Simulation summary

Calculations on the reaction H2* → 2 H* on Al-terminated Al3Ta(110) precovered with 21.5 H per nm² (1.4 nm² cell) with rev-vdW-DF2 (remark: the barrier may be too high, as the path starts above the reactants' lowest state; the layer rearranges into a higher form than its reference, and a lower one may exist; the layer is metastable) yield a length of the breaking H-H bond at the TS of 1.06 Å, an imaginary frequency of the transition state (magnitude, rigid slab) of 1063 1/cm, a net Bader charge of the adsorbate at the transition state of -0.71 e and a ZPE correction to Ea,fwd of -0.01 eV.

Calculations on the step H2* + Cl* → HCl* + H* on Al/Sc-terminated Al3Sc(111) at a pre-existing Cl coverage of 8.6 per nm² (1.16 nm² cell) with rev-vdW-DF2 yield a length of the breaking H-H bond at the TS of 1.33 Å, a H-Cl separation at the saddle point for the nascent bond of 1.41 Å, an imaginary frequency of the transition state (magnitude, rigid slab) of 569 1/cm, a net Bader charge of the adsorbate at the transition state of -0.73 e and a ZPE correction to Ea,fwd of 0.00 eV.